With r2SCAN+rVV10, we obtain for a single Na adatom on Ta(110) a distance to the closest Ta atom at the energetically most favorable site of 3.33 Å, a vertical adatom height in the most favourable adsorption site, referenced to the clean surface's outermost atom of 2.89 Å, an atoms-in-molecules (AIM) charge at the lowest-energy site of 0.81 e and an absolute Hirshfeld spin moment of the adatom at its most stable site of 0.00 μ_B.